We ran r2SCAN+rVV10 on Rh$_2$Ge$_3$Se$_3$ (space group R$\bar{3}$) and found that its total magnetic moment per atom is 0.00 μB per atom. When Lu$_3$Ni$_2$ (space group C2/m) is calculated with DFT-r2SCAN, the total magnetic moment per atom is 0.05 μB per atom. When FeThS$_3$ (space group Cmcm) is calculated with DFT-r2SCAN, the volume is 20.0 Å³/atom. When CsBaAl$_2$Si$_2$ (space group P$\bar{3}$m1) is calculated with DFT-r2SCAN, the total magnetic moment per atom is 0.00 μB per atom. When Ca$_2$AuSb (space group Fm$\bar{3}$m) (no spin) is calculated with r2SCAN+rVV10, the calculated smallest direct gap is 0.48 eV. We ran DFT-r2SCAN on Ta$_3$Ni$_{20}$B$_6$ (space group Fm$\bar{3}$m) and found that its total magnetic moment per atom is 0.00 μB per atom. When ReRu$_2$B$_3$ (space group I4$_1$md) is calculated with DFT-r2SCAN, the formation energy per atom is -0.32 eV atom⁻¹. When beryllium carbonate (space group R$\bar{3}$c) (no spin) is calculated with DFT-PBE, the calculated VBM–CBM gap is 4.62 eV.